DFT-PBEsol run on Sc diffusion along the coincidence interface of Rh(111) with Al-terminated α-Al2O3(0001), matched at 3:1 surface cells, rotated by 30°, Al2O3 strained by -2.2% and -2.2% (remark: the same calculation in r2SCAN missed its lab check; an idealized interface; the cell's two interfaces act on each other across the thin layer) finished: substitutional scandium energy relative to the most stable scandium state there = 0.00 eV, energy difference between the substitutional Sc–vacancy pair on Rh sites and the most stable state of Sc there = 0.61 eV
DFT-PBEsol run on lattice diffusion of Sc in Ru (remark: the same calculation in r2SCAN missed its lab check) finished: substitutional scandium energy relative to the most stable scandium state there = 0.00 eV, energy difference between the substitutional Sc–vacancy pair on Ru sites and the most stable state of Sc there = 2.68 eV